Computed values

Within r2SCAN+rVV10, the reaction O-H* + AlMe3 → O-AlMe2* + CH4 (first ligand exchange) on monoclinic HfO2(-111), hydroxylated with 2.3 nm⁻² terminal OH, 2.3 nm⁻² bridging OH and 2.3 nm⁻² H2O (1.31 nm² cell) (remark: not checked against measurements; other bonds change too) is found to have an adsorption energy before reaction (negative if bound) of -1.66 eV.
Within harmonic transition-state theory on optB88-vdW//rev-vdW-DF2, CH2CHCHC* → CHCHCHC* + H* on η2-CuAl(001) (Al/Cu-terminated, axis convention b < c < a) (remark: the same calculation in rev-vdW-DF2 missed its lab check on barriers) is found to have a log10 of the forward rate constant in s⁻¹ (200 °C) of 3.9, a log10 of the forward rate constant in s⁻¹ (300 °C) of 5.4, a log10 of the forward rate constant in s⁻¹ (400 °C) of 6.5 and a log10 of the backward rate constant in s⁻¹ (300 °C, per site at unit coverages) of 7.2.
Within ωB97M-V/SMD//B3LYP-D4, HF2⁻ attack in water that cleaves the Ge–O bond of Ge(OH)F2-OSiH3 (a molecular model of SiGe oxide) (3 further explicit waters, etchant at 1 mol/L, associative path) (remark: this method missed its lab check) is found to have a Gibbs energy barrier at 25 °C (largest rise from the reactants or any minimum reached first, even off the path) of 45.6 kJ/mol and a log10 of the Eyring rate per bond in s⁻¹ (25 °C, 1 mol/L of etchant) of 4.8.
Within r2SCAN-D4/SMD//B3LYP-D4, the aqueous cleavage of the Si-Si bond of SiH3-SiH3 (a cluster model of silicon) by F⁻ (no further explicit waters, etchant at 1 mol/L, associative path) (remark: this method missed its lab check; no saddle was found, so a constrained structure stands in for it; in ωB97M-V/SMD it lies below a neighboring minimum, so is no barrier from that side; with so few waters the separated reactants lie too high, so the etchant seems too reactive) is found to have a Gibbs energy of the second transition state relative to the separated reactants (Si-Si breaks, 25 °C) of 9.8 kJ/mol.
The reaction Al(CO)* + 3 F* → Al vacancy + AlF3(CO)(g) at a top Al atom (originally bonded to 5 F) on non-crystalline AlF3 (1.39 nm² cell) was studied in RPBE//r2SCAN+rVV10 (remark: not checked against measurements; a state may be metastable; one site of one small amorphous model), where its desorption energy of the etch product equals 1.89 eV.
Within optB86b-vdW on r2SCAN geometries, Bi_Ru in Al1 Ru1 in Pm-3m, No. 221 (remark: not checked against measurements; may not be converged with the cell's size) is found to have a solution energy (against bulk Bi and bulk Ru) of 2.64 eV.
An O atom (bonded to 2 In and 1 Zn; 2.88 Å from the defect) at an O vacancy holding one H (charge -1; as H on metal; the missing O was bonded to 4 In; nearest metals In at 1.8 Å, In at 2.1 Å, In at 2.5 Å, In at 2.5 Å and Ga at 3.4 Å) in a-In–Ga–Zn–O with cation ratio In:Ga:Zn = 4:1:1 was studied in DFT (r2SCAN) (remark: not checked against measurements; a learned potential made the glass; it may ionize in a larger cell; metals trap two of the electrons, and in HSE06 such forms are almost never as stable as charge +1; without the cell's charged background, about 0.2 eV higher per unit of positive charge; with the core hole its sign may differ), where its initial-state O 1s binding-energy shift (relative to its element's mean in the defect-free film) equals -0.27 eV and its initial-state O 1s binding-energy shift (relative to the same atom without the defect) equals 0.06 eV.
Within ωB97M-V/C-PCM//B3LYP-D4, the aqueous reaction H2O + Hf(NH2)3(NHHf(NH2)3) → Hf(NH2)4 + Hf(OH)(NH2)3 (undissociated molecules at 1 mol/L in pure water, no explicit solvent) (remark: checked against only a few measurements) is found to have a Gibbs energy of reaction at 25 °C of -59.7 kJ/mol.
Within DFT (r2SCAN), Ga_P at the P core of the 90° Shockley partial dislocation in In1 P1 in F-43m, No. 216 (Burgers vector 1/6⟨112⟩, line along ⟨110⟩, glide plane (111), core structure: glide set, with the double-period reconstruction, one defect per 16.7 Å of line) (remark: this method missed its lab check in Si) is found to have a binding energy to the dislocation (positive if they attract, charge 0) of 1.75 eV, a binding energy to the dislocation (positive if they attract, charge -1) of 1.84 eV and a binding energy to the dislocation (positive if they attract, charge -2) of 1.98 eV.
the aqueous cleavage of the Si-H bond of SiH(GeH3)2-H (a cluster model of SiGe) by OH⁻ with N(CH3)4⁺ (3 further explicit waters, etchant at 1 mol/L, its parts already together, associative path) was studied in LC-ωPBE-D3(BJ)/SMD//B3LYP-D4 (remark: this method missed its lab check; the change with temperature is unreliable; rough, as its top isn't a saddle), where its log10 of the Eyring rate per bond in s⁻¹ (80 °C, 1 mol/L of preassociated etchant) equals 1.2.
Within r2SCAN on HSE06 geometries, S_C in diamond (C) (charge -1, spin 1/2, about C2v symmetry, nucleus: C with 4 C at 1.52 to 1.55 Å, 3.75 Å from the atom with the most spin, mean of 4 alike) (remark: probably depends on the cell's size) is found to have a net spin on the atom (in its Voronoi cell) of 0.012 electrons.
Within HSE06 on r2SCAN geometries, an In atom (bonded to 5 O; 3.67 Å from the defect) at interstitial H (charge -1; as H on metal; nearest metals In at 1.9 Å, In at 2.0 Å, Ga at 2.7 Å, In at 3.2 Å and In at 3.2 Å) in a-InGaO (In:Ga = 3:1) (remark: such values missed their lab check, which had only other elements; a learned potential made the glass; usually not the lowest form at this charge; includes a lasting rearrangement of the glass; the sign means little, as η is near 1) is found to have a quadrupole coupling C_Q of ¹¹⁵In of -293 MHz.
Within r2SCAN molecular dynamics, the antimony recoil atom in Ga1 Sb1 in F-43m, No. 216 (bonded to 4 Ga, 144-atom cell at 0 K, kicked about 3° off [110], 33° from pointing at a bonded neighbour, on a line that passes 0.2 Å from the Sb atom 4.3 Å ahead, one trajectory after a recoil of 15.7 eV) is found to have a number of vacant Ga sites left of 1, a number of vacant Sb sites left of 0.00, a number of atoms left out of place (interstitial, shifted or on another element's site) of 1, a number of atoms that took a like atom's site of 1 and a final distance of the struck atom from its site of 0.3 Å.
Within r2SCAN+rVV10, a single Zr adatom on Al(100) is found to have an energy change on exchange with a surface atom of -1.699 eV.
A Cl atom (in Cl3Ti; bonded to Ti) of the adsorbed product of the step TiCl4 → TiCl3* + Cl* on pristine rutile TiO2(110) (coverage 0.87 per nm²) was studied in r2SCAN+rVV10 (remark: the product may have lower forms), where its bond length Cl-Ti equals 2.18 Å and its height above the adsorbate-free surface's top heavy atom equals 2.9 Å.
the reaction Ru(dmpd)2* → Ru(dmpd)* + dmpd* on Ru(10-15) precovered with 1.2 dmpd per nm² (1.69 nm² cell, dmpd: 2,4-dimethylpentadienyl) was studied in harmonic transition-state theory on RPBE//rev-vdW-DF2 (remark: a lower path may have been missed; the saddle is mainly another motion than the bond's breaking; may be too fast, as any rise to the separated fragments isn't counted; DFT didn't follow the whole path), where its log10 of the reaction probability per collision from the gas (300 °C, if the layer doesn't block it) equals -14.3.
Within r2SCAN+rVV10//rev-vdW-DF2, the reaction MoI4* + Al* → MoI3* + AlI* on Mo(110) precovered with 14.3 Al per nm² (1.12 nm² cell) (remark: the same calculation in rev-vdW-DF2 missed its lab check on clean surfaces' barriers) is found to have an activation barrier from the separately adsorbed reactants of 0.75 eV.
a Si dangling bond backed by three C near the nitrided SiO2/4H-SiC interface on the polar faces (0.7 Å into the 4H-SiC from interface 1, the Si face, (0001), of 4H-SiC against nitrided SiO2, total charge 0, reaction: Si• + NH3 → Si-NH2 + H) was studied in hybrid DFT (HSE06) (remark: one path at one site in one model; the bonds that change differ from those named; not checked against measurements), where its reverse barrier equals 0.29 eV.
O interstitial near the HfSiO4–Si(001) interface (0.8 Å into the amorphous HfSiO4 from interface 2, the lower (001) face of Si against HfSiO4, bonded to 2 Hf at charge 0, bonded to 1 Hf + 1 Si at charge -2) was studied in hybrid DFT (HSE06) (remark: one site in one model; includes a wider rearrangement of the stack; the defect moves or rebonds away from this site; its depth differs with its charge; this method missed its lab check; includes rebonding), where its mass-weighted displacement ΔQ between the charge states (0/-2) equals 33.9 amu^½ Å.
A gain peak (mostly the Si-H stretch of SiH bonded to three Si) in the infrared difference spectrum (after less before, reacting groups only, field normal to the surface, 20 cm-1 line width) of the step N-H* + Hf(NEtMe)4 → N-Hf(NEtMe)3* + HNEtMe on Si(100)-(2×1) surface made up of H–Si–Si–NH2 dimers with all NH2 groups on one side of the row (1.2 nm² cell) was studied in r2SCAN+rVV10 (remark: the product may have lower forms), where its harmonic wavenumber equals 2181 cm-1.
Within r2SCAN+rVV10 on rev-vdW-DF2 geometries, an ordered monolayer of the sulfonic acid C8H18O3S (R-SO3H → RSO3* + H*, R = octyl, H* on a surface anion) on bare tetragonal SrTiO3(001), TiO2-ended (2.2 molecules per nm², 2 per cell) (remark: this kind of calculation missed its lab check; such changes were mostly too negative) is found to have a change in work function on coating (the step in the vacuum level, with no band bending) of -0.01 eV.
Within LAK with a full core hole on r2SCAN geometries, an O atom (of a hydroxyl; neighbours Ga at 1.96 Å (which has 5 O), In at 2.23 Å (6 O); H at 0.971 Å; 0.97 Å from the defect) at interstitial H (charge +1; as a hydroxyl; nearest metals Ga at 2.5 Å, Ga at 2.7 Å, Ga at 2.7 Å, In at 2.7 Å and Ga at 3.3 Å) in amorphous In-Ga oxide (In:Ga = 1:2) (remark: such values missed their lab check; a learned potential made the glass) is found to have a shift of the onset of the O K-edge absorption (relative to the same atom without the defect) of 1.36 eV and a shift of the centroid of the O K-edge absorption (relative to the same atom without the defect) of 0.55 eV.
Pd placed in a single Ti vacancy 4.2 Å below the γ-TiAl(110) surface with Al termination (indices of the four-atom cell) was studied in rev-vdW-DF2 (remark: this method missed its lab check on pure metals), where its substitution energy (Pd taken from solid Pd, Ti returned to solid Ti) equals -0.39 eV.
vacancy-compensated Nd-doped Pca2₁ ZrO2, Nd on 6.25% of cation sites and vacancies on 1.56% of O sites ((001) film at -2% biaxial strain, one quasi-random Zr30Nd2O63 cell, single domain, axis 1 the long one and 3 along the polarization as counted from fluorite) was studied in DFT (PBEsol) (remark: not checked against measurements), where its piezoelectric constant d33,f of a clamped film (along its normal) equals -3.17 pm/V.